Calculated properties

crystal & symmetry & theory & result & expt. \\
\hline
LuGa2 & No. 191 & DFT-PBEsol & mass density 9.47 g/cm³; N(E_F) 0.33 per eV per atom & - \\
ordered PbTe0.8Se0.2 & No. 166 & DFT-HSE06 & calculated smallest valence-to-conduction band separation at the same k-point 1.04 eV & - \\
Ag3PSe4 & Pmn21 & DFT-r2SCAN & maximum eigenvalue of the hole effective-mass tensor 6.33 m_0; VB1–VB2 splitting at the VBM 0.12 eV; minimum CB to CB+1 separation ΔE_min around the CBM 0.70 eV; smallest separation ΔE_min to the next band for near-edge hole states 0.00 eV; larger of the average electron and hole effective masses 1.14 m_0 & - \\
Sc2TcAl & No. 225 & r2SCAN+rVV10 & volume 17.8 A^3/atom & - \\
Cs2ReI6 & No. 225 & r2SCAN+rVV10 & magnetization M 0.00 μB/atom & - \\
Zn2Sn5P4Cl4 & No. 10 & DFT-r2SCAN & mass density 4.22 g/cm³; energy above the lowest-energy combination of other phases 148 meV atom⁻¹; atomisation energy per atom 2.99 eV atom⁻¹; N(E_F) 0.25 per eV per atom & - \\
Pb3MgTa2O9 & No. 156 & DFT-r2SCAN & magnetization M 0.00 μB/atom & - \\
thallium antimony sulfide & No. 166 & r2SCAN, averaged at 300 K & average effective mass of holes 0.313 m_0 & - \\
Ba2BiNbO6 & No. 148 & DFT-r2SCAN & m*_DOS,e 1.39 m_0; minimum directional electron effective mass 0.61 m_0; heaviest principal electron mass 0.64 m_0; energy separation to the next conduction band at the CBM 0.36 eV; valence-band DOS effective mass 0.72 m_0; effective hole mass m_h* along the direction of smallest mass 0.39 m_0 & - \\
ordered AgAlTe1.5S0.5 & No. 5 & r2SCAN+rVV10 & volume 27.6 A^3/atom & - \\
LaCoGeH & P4/nmm & DFT-r2SCAN & formation energy -0.65 eV atom⁻¹ & - \\
wurtzstannite copper cadmium germanium sulfide & - & DFT-HSE06 & calculated smallest valence-to-conduction band separation at the same k-point 1.72 eV & band gap = 2.05 eV (orthorhombic) \\
RbPbCl3 & R3c & r2SCAN+rVV10 & mass density 3.96 g/cm³; energy above the lowest-energy combination of other phases 43 meV atom⁻¹; atomisation energy per atom 3.35 eV atom⁻¹ & - \\
Sc4CI5 & No. 12 & r2SCAN+rVV10 & ω_p,max 2.51 eV; plasma frequency anisotropy ω_p,max/ω_p,mid 2.7 & - \\
K2PtSe2 & Immm & evGW0 & calculated band gap E_g 2.37 eV & - \\
IrSb & No. 194 & phonons alone in r2SCAN, at 300 K & r2SCAN electron mean free path at 300 K 4.7 nm & - \\